m-HfO₂, substitutional Tc on the Hf site, charge 0, spin 3/2, about C1 symmetry by DD-PBE0 on HSE06 geometries -> combined contribution of all hafnium atoms to the net spin magnetisation 0.05 electrons, combined contribution of all oxygen atoms to the net spin magnetisation 0.52 electrons, combined contribution of all technetium atoms to the net spin magnetisation 2.44 electrons